Calculated properties

Crystal  Case  Theory  Remark  Log10 of the rate constant of the reaction from the adsorbed state in s⁻¹ (250 °C)
amorphous SiO₂ with 4.1×10¹⁴ OH/cm²  reaction AlMe3 → AlC2H6* + CH3* (AlMe3 = trimethylaluminium), lateral cell area 1.45 nm², under 10 Pa of gas  transition-state theory on HSE06-D3(BJ)//r2SCAN+rVV10  r2SCAN+rVV10 missed its lab check on sticking probabilities; one patch of a glass that a learned potential made; the slab has a lower form; with estimated vibrations  -13.5